formula; system; method; remark; ΔE_seg,FS from substitutional bulk Al, minimum-energy site on either fracture surface, negative if bound [eV]
Zr-doped Σ11 (113)[1-10] symmetric tilt grain boundary in fcc Al; A = 0.93 nm² per solute; r²SCAN; "not checked against measurements; may depend on the cell's size"; 0.00